Computed values

HSE06 gives N_O with added H near the a-Al2O3/a-InGaZnO4 interface (in the amorphous InGaZnO4, 0.6 Å away from interface 2) (remark: one site in one model; includes a wider rearrangement of the stack; an unsure charge correction; its depth differs with its charge; the passivant doesn't stay bonded at the defect; not checked against measurements) a hydrogen binding energy with respect to interstitial H 4.7 Å into amorphous InGaZnO4 (positive = bound), Fermi level at the valence-band maximum of amorphous InGaZnO4 of -0.67 eV and a binding energy relative to interstitial H 4.7 Å into amorphous InGaZnO4, bound positive, midgap Fermi level of amorphous InGaZnO4 of -0.67 eV.